DFT results

According to GGA-PBE, the (100) surface of Cu3Al4 (C2/m) (4.3 Å film) has a N(E) within ~0.2 eV of EF of 0.363 states/eV per atom.
At the PBE+D3(BJ) level, rhombohedral SnZnSe2 (R3m) shows a calculated direct gap Eg,dir of 0.732 eV.